Formula  Case  Theory  Remark  Result
amorphous In-Ga-Zn oxide (In:Ga:Zn = 2:3:1)  O atom (bonded to 2 In and 2 Zn; 3.26 Å from the defect) at interstitial H (charge -1; as a hydroxyl; nearest metals Zn at 2.4 Å, In at 2.5 Å, In at 2.5 Å, Ga at 2.7 Å and Ga at 2.7 Å)  LAK on r2SCAN geometries  such values missed their lab check; a learned potential made the glass; metals trap two of the electrons, and in HSE06 such forms are almost never as stable as charge +1  NQCC C_Q for ¹⁷O -2.00 MHz
amorphous InGaZnO4  O atom (bonded to 1 In, 1 Ga and 1 Zn; 3.93 Å from the defect) at an O vacancy holding one H (charge -1; as H on metal; the missing O was bonded to 3 In and 1 Zn; nearest metals In at 2.1 Å, In at 2.1 Å, In at 2.4 Å, Zn at 2.4 Å and Zn at 3.0 Å)  DFT-r2SCAN  such values missed their lab check; a learned potential made the glass; it may ionize in a larger cell; metals trap two of the electrons, and in HSE06 such forms are almost never as stable as charge +1  NQCC C_Q for ¹⁷O 3.51 MHz; quadrupole asymmetry parameter η 0.50
In-Ga-O in the amorphous phase (In:Ga at. ratio 1:2)  O atom (bonded to 3 Ga; to 1 In and 2 Ga without the defect; 3.17 Å from the defect) at an O vacancy (charge 0; the missing O was bonded to 3 Ga; nearest metals Ga at 1.4 Å, Ga at 1.6 Å, Ga at 2.3 Å, In at 3.2 Å and In at 3.7 Å)  LAK on r2SCAN geometries  such values missed their lab check; a learned potential made the glass; includes a lasting rearrangement of the glass  NQCC C_Q for ¹⁷O 4.26 MHz
amorphous multicomponent oxide with In, Ga and Zn cations in a mole ratio of 1:1:4  O atom (bonded to 4 Zn; 3.09 Å from the defect) at interstitial H (charge -1; as H on metal; nearest metals Zn at 1.9 Å, In at 1.9 Å, Zn at 2.2 Å, Zn at 2.5 Å and Zn at 3.2 Å)  HSE06 on r2SCAN geometries  such values missed their lab check; a learned potential made the glass; usually not the lowest form at this charge; includes a lasting rearrangement of the glass  NQCC C_Q for ¹⁷O -2.83 MHz
In-Ga-O in the amorphous phase (In:Ga at. ratio 2:1)  O atom (bonded to 3 In at 2.08 to 2.23 Å), quenched sample no. 5, free of defects  DFT-r2SCAN  such values missed their lab check; a learned potential made the glass  NQCC C_Q for ¹⁷O 2.00 MHz; quadrupole asymmetry parameter η 0.44
In-Ga-O in the amorphous phase (In:Ga at. ratio 1:1)  O atom (bonded to 2 In and 1 Ga; 3.61 Å from the defect) at an O vacancy (charge +2; the missing O was bonded to 1 In and 2 Ga; nearest metals Ga at 2.2 Å, Ga at 2.3 Å, In at 2.5 Å, Ga at 2.8 Å and Ga at 3.6 Å)  LAK on r2SCAN geometries  such values missed their lab check; a learned potential made the glass  NQCC C_Q for ¹⁷O 3.68 MHz
In-Ga-O in the amorphous phase (In:Ga at. ratio 1:5)  O atom (neighbours Ga at 1.80 Å (which has 4 O), Ga at 1.84 Å (3 O); 3.26 Å from the defect) at an O vacancy holding one H (charge -1; as H on metal; the missing O was bonded to 1 In and 2 Ga; nearest metals Ga at 1.8 Å, In at 2.1 Å, Ga at 2.1 Å, Ga at 3.4 Å and Ga at 3.6 Å)  LAK on r2SCAN geometries  such values missed their lab check; a learned potential made the glass; metals trap two of the electrons, and in HSE06 such forms are almost never as stable as charge +1  NQCC C_Q for ¹⁷O 3.99 MHz; quadrupole asymmetry parameter η 0.73
In-Zn-O in the amorphous phase (In:Zn at. ratio 2:1)  O atom (bonded to 1 In and 2 Zn; to 1 In and 3 Zn without the defect; 2.39 Å from the defect) at an O vacancy holding two H (charge +2; as one H on metal and a hydroxyl; the missing O was bonded to 1 In and 2 Zn; nearest metals Zn at 1.7 Å, In at 2.1 Å, Zn at 2.5 Å, In at 3.4 Å and In at 3.5 Å)  DFT-r2SCAN  such values missed their lab check; a learned potential made the glass  NQCC C_Q for ¹⁷O 3.71 MHz; quadrupole asymmetry parameter η 0.89
amorphous multicomponent oxide with In, Ga and Zn cations in a mole ratio of 3:2:1  O atom (bonded to 1 In, 1 Ga and 1 Zn at 1.92 to 2.17 Å), quenched sample no. 8, free of defects  HSE06 on r2SCAN geometries  such values missed their lab check; a learned potential made the glass  NQCC C_Q for ¹⁷O 4.14 MHz
amorphous Ga-Zn oxide (Ga:Zn = 2:1)  O atom (bonded to 3 Ga; 2.68 Å from the defect) at an O vacancy holding one H (charge +1; as H on metal; the missing O was bonded to 2 Ga and 1 Zn; nearest metals Zn at 1.7 Å, Ga at 1.8 Å, Ga at 3.1 Å, Ga at 3.3 Å and Ga at 3.3 Å)  LAK on r2SCAN geometries  such values missed their lab check; a learned potential made the glass  NQCC C_Q for ¹⁷O 5.83 MHz
amorphous In2O3  O atom (bonded to 4 In; 3.05 Å from the defect) at interstitial H (charge -1; as H on metal; nearest metals In at 1.7 Å, In at 3.1 Å, In at 3.1 Å, In at 3.2 Å and In at 3.5 Å)  HSE06 on r2SCAN geometries  such values missed their lab check; a learned potential made the glass; usually not the lowest form at this charge; includes a lasting rearrangement of the glass  NQCC C_Q for ¹⁷O 2.53 MHz
In-Zn-O in the amorphous phase (In:Zn at. ratio 5:1)  O atom (bonded to 4 In and 1 Zn; 3.06 Å from the defect) at interstitial H (charge +1; as a hydroxyl; nearest metals Zn at 2.4 Å, In at 2.6 Å, Zn at 2.7 Å, In at 2.7 Å and In at 2.8 Å)  DFT-r2SCAN  such values missed their lab check; a learned potential made the glass  NQCC C_Q for ¹⁷O -1.97 MHz; quadrupole asymmetry parameter η 0.08
amorphous multicomponent oxide with In, Ga and Zn cations in a mole ratio of 1:4:1  O atom (bonded to 1 In and 2 Ga at 1.83 to 2.23 Å), quenched sample no. 8, free of defects  HSE06 on r2SCAN geometries  such values missed their lab check; a learned potential made the glass  NQCC C_Q for ¹⁷O 5.82 MHz
amorphous multicomponent oxide with In, Ga and Zn cations in a mole ratio of 3:1:1  O atom (bonded to 3 In and 1 Ga; 3.40 Å from the defect) at an O vacancy with one H 3.4 Å away (charge -1; as H on metal; the missing O was bonded to 2 In, 1 Ga and 1 Zn; the metals nearest to the vacant site are In at 1.9 Å, In at 1.9 Å, In at 2.5 Å, Zn at 2.5 Å and Ga at 3.3 Å)  DFT-r2SCAN  such values missed their lab check; a learned potential made the glass; metals trap two of the electrons, and in HSE06 such forms are almost never as stable as charge +1  NQCC C_Q for ¹⁷O 2.92 MHz; quadrupole asymmetry parameter η 0.85
Ga-Zn-O in the amorphous phase (Ga:Zn at. ratio 5:1)  O atom (bonded to 3 Ga; 3.09 Å from the defect) at interstitial H (charge -1; as a hydroxyl; nearest metals Ga at 2.4 Å, Ga at 2.5 Å, Ga at 2.8 Å, Ga at 3.0 Å and Ga at 3.2 Å)  HSE06 on r2SCAN geometries  such values missed their lab check; a learned potential made the glass; metals trap two of the electrons; includes a lasting rearrangement of the glass  NQCC C_Q for ¹⁷O 6.63 MHz
amorphous In-Ga-Zn oxide (In:Ga:Zn = 4:1:1)  O atom (bonded to 2 In and 1 Ga; 3.09 Å from the defect) at interstitial H (charge -1; as a hydroxyl; nearest metals In at 2.6 Å, In at 2.6 Å, In at 2.7 Å, Ga at 3.1 Å and In at 3.1 Å)  LAK on r2SCAN geometries  such values missed their lab check; a learned potential made the glass; metals trap two of the electrons, and in HSE06 such forms are almost never as stable as charge +1; includes a lasting rearrangement of the glass  NQCC C_Q for ¹⁷O 3.14 MHz